{"compound": "Nb5GaSn2", "space_group": "C2/c", "system": "neutral Sn-on-Ga antisite, 32-atom cell, from the pure elements", "method": "HSE06", "remark": "doubtful: it includes the strain energy of another functional's geometry", "formation energy [eV]": 1.02}
{"compound": "As6Mn4S3", "space_group": "R3m", "system": "P_{As} center (site 2 of 4), on 1 of 12 sublattice sites", "method": "LDA", "remark": "doubtful: it includes the strain energy of another functional's geometry", "substitution energy [eV]": -0.45}
{"compound": "rutile O2Sn (101) surface", "system": "t_film = 13.3 Å", "method": "vdW-DF-cx", "remark": "doubtful: it includes the strain energy of another functional's geometry", "surface energy [J/m²]": 1.79}
{"compound": "MgSc2YZn4", "space_group": "R-3m", "system": "La_{Y} center, 14.3% La doping", "method": "r²SCAN", "density of states within about 0.4 eV of the Fermi level [states/eV per atom]": 0.594}
{"compound": "AuIn4Pd5", "space_group": "P4/mmm", "system": "Li_{Au} center, on 1 of 4 sublattice sites", "method": "r²SCAN", "lattice constant a [Å]": 3.283, "lattice constant c [Å]": 15.85, "mean distance from the doped site to its 14 nearest neighbours [Å]": 2.958, "change in volume per atom [%]": -0.504}
{"compound": "B5N4P", "space_group": "I-4", "system": "(100) surface, 6.0 Å film", "method": "r2SCAN+D4", "surface energy [J/m²]": 3.06}
{"compound": "ScPd9Ag2", "space_group": "P4/mmm", "system": "Au substituting for Ag, 1 in 8", "method": "SG4", "density of states within about 0.4 eV of the Fermi level [states/eV per atom]": 0.910}
{"compound": "AsBi2Cd2Ge2P", "space_group": "C2", "method": "PET-OMat-S (machine-learned potential)", "bulk modulus [GPa]": 42}
{"compound": "AsBiSr2Zn", "space_group": "P21/m", "system": "neutral Zn_{Bi} center, 30 atoms/cell", "method": "r²SCAN", "mean outward shift of the defect site's first shell of neighbours [Å]": -0.079, "largest shift of a host atom [Å]": 0.484}
{"compound": "Sc3Zr (110) surface", "space_group": "P4/mmm", "system": "t_film = 4.5 Å", "method": "HSEsol", "theoretical band gap [eV]": 0.00}
{"compound": "I6MnSbTl (11-20) surface", "space_group": "P312", "system": "t_film = 3.8 Å", "method": "r²SCAN", "electron affinity [eV]": 4.28}
{"compound": "Ag5InSn", "space_group": "P4/mmm", "system": "neutral In vacancy, 28-atom cell", "method": "r²SCAN", "mean outward shift of the defect site's first shell of neighbours [Å]": -0.054, "largest shift of a host atom [Å]": 0.101}
{"compound": "Ta4MoSi3C8", "space_group": "P3m1", "system": "B substituting for C (site 4 of 8), 1 in 24", "method": "PET-OMat-S (machine-learned potential)", "substitution energy [eV]": 0.30}
{"compound": "Ag2In2S3Te", "space_group": "C2", "system": "As_{S} center (site 2 of 2), on 1 of 12 sublattice sites", "method": "PBEsol", "remark": "doubtful: the moment doesn't fit the electron count, so bands are partly filled on this k-mesh", "net spin moment of the cell [μB]": 0.888, "largest spin moment on one atom [μB]": 0.211}
{"compound": "CaNi4B", "space_group": "P6/mmm", "method": "r²SCAN", "density of states within about 0.4 eV of the Fermi level [states/eV per atom]": 0.899}
{"compound": "Al2O6PbTi (001) surface", "space_group": "C2/c", "system": "t_film = 8.3 Å", "method": "PBEsol", "electron affinity [eV]": 3.70}
{"compound": "BaS3Sn", "space_group": "C2/m", "method": "HSE12+SOC", "onset of strong absorption (10 per μm) [eV]": 3.850, "reflectance at 589 nm [%]": 15.53, "refractive index at 589 nm": 2.301, "extinction coefficient at 589 nm": 0.000, "refractive index at 193 nm": 2.567, "extinction coefficient at 193 nm": 1.292}
{"compound": "NbO6ScSr2 (010) surface", "space_group": "P21/c", "system": "t_film = 8.5 Å", "method": "HSE03", "ionization energy [eV]": 6.65}
{"compound": "As4Cd2SiSn (100) surface", "space_group": "I-4", "system": "t_film = 6.0 Å", "method": "PBEsol", "electron affinity [eV]": 3.84}
{"compound": "ScTe", "space_group": "P63/mmc", "method": "HISS", "theoretical band gap [eV]": 0.00}
{"compound": "Mg3Pb4Se7", "space_group": "C2/m", "method": "r2SCAN+rVV10+SOC", "remark": "doubtful: it includes the strain energy of another functional's geometry", "formation energy [eV per atom]": -0.89}
{"compound": "MoSTe", "space_group": "Pnma", "system": "Cl substituting for S, 1 in 8", "method": "HSE06+D3(BJ)", "theoretical widest gap near the Fermi level [eV]": 0.859, "theoretical gap between filled and empty levels [eV]": 0.000}
{"compound": "Al8CaY3", "space_group": "R3m", "system": "Ga_{Al} center (site 3 of 4), on 1 of 32 sublattice sites", "method": "mBEEF", "density of states within about 0.4 eV of the Fermi level [states/eV per atom]": 0.487}
{"compound": "BO3SbSr3", "space_group": "P63/mmc", "system": "P_{Sb} center, on 1 of 6 sublattice sites", "method": "PET-OMat-S (machine-learned potential)", "substitution energy [eV]": 0.18}